## monoclinic (P21/c) Hf0.5Zr0.5O2, clamped to the polar phase's (101) plane at +2% biaxial strain, in its own lowest orientation, one quasi-random Hf16Zr16O64 cell
r2SCAN results
remark: not checked against measurements
calculated band gap: 4.65 eV

## (Ca, Zr)-codoped w-GaN with Ca on 8.33% and Zr on 8.33% of cation sites, cell relaxed to zero stress, single Ga₄₀Ca₄Zr₄N₄₈ SQS, all units switched together via the layered hexagonal phase
HSE06 on r2SCAN+rVV10 geometries results
calculated band gap (at the transition state): 2.40 eV